DFT results

Task: estimate the DFT-r2SCAN result for boron incorporated on the nitrogen sublattice in Zr8C5N3 [No. 166] (substitution level 1/6).
Answer: substitution energy 2.92 eV

Task: estimate the DFT (LDA) result for tin incorporated on the gallium sublattice (6-fold site) in Ga2GeO5 [No. 58] (substitution level 1/8) (remark: doubtful: it includes the strain energy of another functional's geometry).
Answer: substitution energy 2.27 eV

Task: estimate the r2SCAN+D3(BJ) result for chlorine incorporated on the sulfur sublattice in CsCu3S2 [No. 164] (substitution level 1/12).
Answer: substitution energy 1.48 eV

Q: What does DFT-PBEsol give for hydrogen incorporated on the oxygen sublattice in rhombohedral perovskite LaAlO3 (substitution level 1/24)?
A: The substitution energy is 6.15 eV.

Q: What does DFT-PBEsol give for Al substituting for Pb (site 1 of 3) in SrPb3Ti4O12 [Amm2] (1 in 6)?
A: The substitution energy is -1.20 eV.

Task: estimate the optB88-vdW result for bismuth incorporated on the antimony sublattice in ordered In0.8Ga0.2P0.6Sb0.4 [No. 22] (substitution level 1/6) (remark: doubtful: it includes the strain energy of another functional's geometry).
Answer: substitution energy 0.48 eV

Q: What does DFT-PBEsol give for antimony incorporated on the phosphorus sublattice (3-fold site) in Ca3Cu2Zn2P4 [No. 164] (substitution level 1/12)?
A: The substitution energy is 1.03 eV.

Q: What does OFR2 give for selenium incorporated on the oxygen sublattice in LiNbO3-type LiTaO3 (substitution level 1/24) (remark: doubtful: it includes the strain energy of another functional's geometry)?
A: The substitution energy is 5.46 eV.